Simulation summary

Compound, System, Method, W-site substitutional solution enthalpy of Sb [eV], Enthalpy of solution of Sb substituting for W at the solubility limit [eV], Volume change per Sb atom substituting for W [Å^3]
hR24-WB₃, isolated Sb impurity, DFT-r2SCAN, 6.17, 6.17, 6.6